beta-gallium(III) oxide, defect pair of a Cl-on-O substitution and a Ca-on-Ga substitution (Cl_O–Ca_Ga), global-minimum configuration found for each charge state; HSEsol (remark: not checked against measurements); ΔV_rel (q = +2, E_F = E_V): 19.0 Å3; relaxation volume ΔV_rel of the +2 charge state, Fermi energy at the conduction band edge: 33.2 Å3
beta-silicon nitride [#176], defect pair of antisite Si on the N sublattice and a Mg-on-Si substitution (Si_N–Mg_Si), N site surrounded by 3 Si atoms averaging 1.73 Å away, m_tot(q = 0) = 1 μB, m_tot(q = -1) = 0 μB, q = 0 not in its ground-state configuration; r2SCAN (remark: it has rearranged away from the named sites; such values missed their lab check); ΔE_rel at q = 0, initial geometry q = -1: 1.03 eV; Huang–Rhys factor in charge state 0, starting from the geometry of charge state -1: 29; effective phonon energy ħΩ in charge state 0, along the 0/-1 configuration coordinate: 30 meV; ΔE_rel at q = -1, initial geometry q = 0: 0.98 eV; Huang–Rhys factor in charge state -1, starting from the geometry of charge state 0: 26; effective phonon energy ħΩ in charge state -1, along the 0/-1 configuration coordinate: 31 meV
hydroxylated α-cristobalite SiO2(101) with 4.9 single silanols per nm², reaction O-H* + V(NEtMe)4 → O-V(NEtMe)3* + HNEtMe (first ligand exchange), 1.63 nm² slab cell; ωB97M-V//r²SCAN+rVV10 (remark: r2SCAN+rVV10 missed its lab check on barriers; a barrierless path may exist; a higher saddle may lie on the way; the saddle covers only a later part of the step); E_act, measured from the start of the reaction coordinate: 0.06 eV; apparent barrier referenced to separated reactants: -1.23 eV
RuSi [Pm-3m], Al migration by the vacancy mechanism, on Ru's site, paired with a vacancy of Ru; r2SCAN; Q_B(Al, TS) from Bader charge analysis: 2.07 e; transition-state aluminum magnetic moment: 0 μB; relaxation volume ΔV_rel at the transition state: 7.1 Å3; nearest aluminum-silicon distance at the transition state: 2.59 Å; nearest aluminum-ruthenium distance at the transition state: 2.78 Å
substitutional Zr on the Ta site in amorphous Ta39Al14N47, averaged over sites; r2SCAN (remark: a learned potential made the glass); net atomic charge of Zr from Bader analysis: 1.77 e; Bader region volume of the Zr atom: 12.9 Å3; Zr magmom: 0 μB; d_min(Zr–X), X = any neighbouring atom: 2.18 Å
the reaction CoCp(CO)2* → Co(CO)2* + (Cp)* on Si-terminated CoSi2(111) precovered with 6.1 I per nm², 1.49 nm² cell; harmonic transition-state theory on RPBE//rev-vdW-DF2 (remark: the layer rearranges into a higher form than its reference, and a lower one may exist; the search may have missed a lower arrangement of the layer; a lower path may have been missed; only an estimate, as no saddle converged; may be too fast, as any rise to the separated fragments isn't counted; DFT didn't follow the whole path; the reactant is unbound in this method, so this means little); log10 of the rate constant of the forward reaction in s⁻¹ at 200 °C: -26.2; log10 of the rate constant of the forward reaction in s⁻¹ at 300 °C: -19.6; log10 of the rate constant of the forward reaction in s⁻¹ at 400 °C: -15.0
a-Ga-Zn-O (cation ratio Ga:Zn = 2:1), Ga atom (bonded to 4 O; 3.50 Å from the defect) at interstitial H (charge -1; as H on metal; nearest metals Ga at 1.6 Å, Zn at 1.8 Å, Zn at 3.0 Å, Ga at 3.4 Å and Ga at 3.4 Å); r2SCAN (remark: not checked against measurements; a learned potential made the glass; usually not the lowest form at this charge; without the cell's charged background, about 0.2 eV higher per unit of positive charge; with the core hole its sign may differ); initial-state ΔBE(Ga 1s) vs. the Ga mean in the defect-free film: -0.55 eV; ΔE_B(Ga 1s, initial state) with respect to the same site in the defect-free cell: -0.08 eV
amorphous oxide with a metal composition of In:Ga:Zn = 1:4:1, O atom (bonded to 3 Ga; 2.93 Å from the defect) at an O vacancy holding one H (charge +1; as H on metal; the missing O was bonded to 1 In, 2 Ga and 1 Zn; nearest metals Ga at 1.8 Å, In at 2.3 Å, Ga at 2.8 Å, Zn at 2.9 Å and Zn at 3.2 Å); LAK on r²SCAN geometries (remark: such values missed their lab check; a learned potential made the glass; the sign means little, as η is near 1); ¹⁷O quadrupolar coupling constant C_Q: 4.03 MHz
Si(100)-(2×1), with one Br on each dimer atom, one impact of a neutral 50 eV Ar atom, incident at 75° from the normal, on a line that passes 1.18 Å from Br 2.1 Å above the top and 0.66 Å from Br 2.1 Å above the top, slab at 0 K, at the moment of the greatest force on the projectile; RPBE on r²SCAN geometries (remark: not checked against measurements; one trajectory, not a mean); potential energy V (zero for the slab at rest with the projectile far away): 8.52 eV
amorphous oxide with a metal composition of In:Ga:Zn = 3:1:1, interstitial H (charge -1); r2SCAN (remark: not checked against measurements; a learned potential made the glass; without the cell's charged background, about 0.2 eV higher per unit of positive charge; with the core hole its sign may differ; some sites aren't minima in HSE06; some sites include a lasting rearrangement of the glass; most sites probably have a lower form); initial-state O 1s binding energy shift (averaged over O atoms within 4 Å of the defect, relative to the same atoms in the defect-free structure, mean of 32 sites): -0.11 eV; ΔBE(O 1s) (initial state, with defect minus without for the same atoms, mean over O at r ≤ 4 Å from the defect, min over 32 sites): -0.27 eV; initial-state O 1s core-electron binding energy shift (ΔCEBE) from the same atoms in the defect-free host, averaged over O within 4 Å of the defect, maximum of 32 sites sampled: 0.01 eV
the aqueous cleavage of the Si-P bond of SiH2(OH)-PH2 (a cluster model of phosphorus-doped silicon) by F⁻ with NH4⁺, 3 further explicit waters, etchant at 1 mol/L, its parts already together, associative path; LC-ωPBE-D3(BJ)/SMD//B3LYP-D4 (remark: this method missed its lab check; in ωB97M-V/SMD it lies below a neighboring minimum, so is no barrier from that side); G_rel of the 3rd TS (H transfer, T = 25 °C, zero at separated reactants): 37.4 kJ/mol
a-In-Ga-O (cation ratio In:Ga = 1:1), O atom (bonded to 1 In and 2 Ga; 3.18 Å from the defect) at an O vacancy holding one H (charge -1; as H on metal; the missing O was bonded to 1 In and 3 Ga; nearest metals In at 1.5 Å, Ga at 1.7 Å, Ga at 2.1 Å, Ga at 2.7 Å and Ga at 3.0 Å); r2SCAN (remark: not checked against measurements; a learned potential made the glass; metals trap two of the electrons, and in HSE06 such forms are almost never as stable as charge +1; includes a lasting rearrangement of the glass; without the cell's charged background, about 0.2 eV higher per unit of positive charge; with the core hole its sign may differ); initial-state ΔBE(O 1s) vs. the O mean in the defect-free film: -0.13 eV; ΔE_B(O 1s, initial state) with respect to the same site in the defect-free cell: -0.34 eV
B1 magnesia, defect pair of a Na-on-Mg substitution and a N-on-O substitution (Na_Mg–N_O), charge +4, Cs symmetry, atom: the defect's N, with 3 O, 3 Mg and 1 Na as neighbours; r2SCAN; largest principal self-force constant with all other atoms frozen: 35.0 eV/Å²; middle eigenvalue of the on-site force-constant matrix with all other atoms held fixed: 21.8 eV/Å²; self-force constant along the softest principal axis with the rest of the lattice frozen: 20.5 eV/Å²
polar orthorhombic Hf0.25Zr0.75O2 (space group 29) with a cation-site Ge fraction of 3.12%, unstressed, one Zr24Hf7GeO64 SQS, uniform polarization inversion, polar → tetragonal → reversed polar; HSE06 on r²SCAN+rVV10 geometries (remark: not checked against measurements); barrier height for polarization switching: 26.1 meV per formula unit
an O vacancy in amorphous In-Zn oxide (In:Zn = 5:1), mean over sites; HSE06 (relaxed in HSE06) (remark: a learned potential made the glass; not checked against measurements; the RPA puts such levels lower in energy; some of its traps are shallow in r2SCAN, and may ionise in a larger cell; leaves out sites that trap nothing; at some sites another trap is over 1 eV lower); (+2/0) charge transition level below the CBM: -0.61 eV
a-Ga-Zn-O (cation ratio Ga:Zn = 1:2), Zn atom (bonded to 4 O; 3.97 Å from the defect) at an O vacancy holding one H (charge +1; as H on metal; the missing O was bonded to 2 Ga and 1 Zn; nearest metals Zn at 1.9 Å, Ga at 2.0 Å, Ga at 2.4 Å, Zn at 3.2 Å and Ga at 3.3 Å); HSE06 on r²SCAN geometries (remark: such values missed their lab check; a learned potential made the glass); ⁶⁷Zn quadrupole coupling C_Q (eQV_zz/h): 18.9 MHz
m-zirconium dioxide, defect pair of an O vacancy and a Ga-on-Zr substitution (V_O–Ga_Zr), charge -2, spin 1/2, on the O site with 3 Zr at a mean 2.09 Å, about C1 symmetry, nucleus: Zr with 7 O at 2.09 to 2.27 Å, 3.36 Å from the atom with the most spin; DD-PBE0 on HSE06 geometries (remark: hardly checked against measurements for such a metal; much of the isotropic part may be the PAW potential's error; the isotropic part is numerically unsure by about 3 MHz; the orbital term is left out, and may be large; the isotropic part lacks core polarization); isotropic component of the ⁹¹Zr hyperfine tensor: 14.8 MHz
gas-phase addition reaction between MoO2(acac)2 and HCHO that gives Mo(HCOO)(acac)2(OH), acac: acetylacetonate; ωB97M-V//ωB97X-D3(BJ); Eckart tunnelling factor for the highest-energy transition state of the triplet pathway at 100 °C: 1.1; Eckart tunnelling factor for the highest-energy transition state of the triplet pathway at 200 °C: 1.1; Eckart tunnelling factor for the highest-energy transition state of the triplet pathway at 300 °C: 1; Eckart tunnelling factor for the highest-energy transition state of the triplet pathway at 400 °C: 1
α-aluminum oxide [#167], defect pair of Cu at an interstitial site and a N-on-O substitution (Cu_i–N_O), charge +3, spin 3/2, about C1 symmetry, nucleus: O with 4 Al at 1.90 to 2.13 Å and 1 Cu at 1.92 Å, 2.74 Å from the atom with the most spin, mean of 2 alike; PBEsol on HSE06 geometries (remark: the sign means little, as η is near 1); ¹⁷O NQCC: -3.11 MHz
TaN (tantalum mononitride) [#189], Ag diffusion by exchange with a vacancy, substitutional on the Ta site, paired with a Ta vacancy, chemical potentials limited by the elemental phases or spontaneous vacancy formation, competing compounds neglected; PBEsol on r²SCAN geometries (remark: the same calculation in r2SCAN missed its lab check; may not be converged with the cell's size; diffusion in real samples may be far faster); diffusion activation energy at the equilibrium vacancy concentration under Ta-rich conditions: 7.13 eV; diffusion activation energy at the equilibrium vacancy concentration under N-rich conditions: 4.44 eV
HfB2 [P6/mmm], Sn migration by the vacancy mechanism, on Hf's site, paired with a vacancy of Hf; r2SCAN; Q_B(Sn, TS) from Bader charge analysis: 0.69 e; transition-state tin magnetic moment: 0 μB; relaxation volume ΔV_rel at the transition state: 7.7 Å3; nearest tin-boron distance at the transition state: 2.38 Å; nearest tin-hafnium distance at the transition state: 2.64 Å
third intermediate in the aqueous cleavage of the Si-N bond of Si(CH3)(NH2)2-NHSiH3 (a cluster model of SiCN) by HF2⁻ with NH4⁺, 3 further explicit waters, etchant at 1 mol/L, its parts already together, associative path; at this point: adduct; ωB97M-V/SMD//B3LYP-D4; Si(central)–N(leaving) Wiberg index: 0.61; IAO atomic charge at the Si centre: 1.72 e; IAO charge on the leaving N: -1.16 e
amorphous oxide with a metal composition of In:Ga:Zn = 4:2:3, Ga atom (with a share of the trapped electrons; neighbours O at 1.89, 1.93 and 1.94 Å; nearest metal Zn at 2.68 Å; 1.66 Å from the defect) at an O vacancy holding one H (charge -1; as H on metal; the missing O was bonded to 1 In, 1 Ga and 2 Zn; nearest metals Ga at 1.7 Å, Zn at 1.9 Å, Zn at 1.9 Å, In at 2.6 Å and Ga at 3.2 Å); r2SCAN (remark: not checked against measurements; a learned potential made the glass; metals trap two of the electrons, and in HSE06 such forms are almost never as stable as charge +1; without the cell's charged background, about 0.2 eV higher per unit of positive charge; with the core hole its sign may differ); initial-state ΔBE(Ga 1s) vs. the Ga mean in the defect-free film: 0.32 eV; ΔE_B(Ga 1s, initial state) with respect to the same site in the defect-free cell: 0.02 eV
W adatom on Ag(2 ML)/W(110), pseudomorphic; transition-state theory on RPBE with r²SCAN+rVV10's prefactor (remark: not checked against measurements; a lower site may have been missed; the adatom is metastable, as it's lower once it enters or rearranges the surface; the added element's arrangement is assumed); k_hop per path along the easiest direction (T = 25 °C): 3.9e+08 s⁻¹; k_hop per path along the easiest direction (T = 100 °C): 2.2e+09 s⁻¹; k_hop per path along the easiest direction (T = 250 °C): 1.5e+10 s⁻¹; k_hop per path along the easiest direction (T = 400 °C): 4.4e+10 s⁻¹